Simulation summary

[HSE03] Ba₂AgSi (barium silver silicide), (11-20) film, about 9 Å thick, orientation given in the ordered crystal's axes, with zinc in place of the outermost silver: work function = 2.56 eV
[HSE06] Zr-Au compound ZrAu₃ (space group Pmmn, orthorhombic), (100) facet, 9.6-Å-thick slab: work function = 4.64 eV